| Crystal | Symmetry | Theory | Remark | Result |
|---|---|---|---|---|
| Mn$_3$O$_5$ | P$\bar{1}$, #2 | r2SCAN+U | the magnetic order is undecided | largest atomic moment 3.47 μB; magnetisation 1.55 T; size of the spin polarisation at Fermi level 100 % |
| Mg4InPSe4 | Pmc2_1 | r2SCAN+rVV10 | - | net magnetic moment 0.0 μB/atom |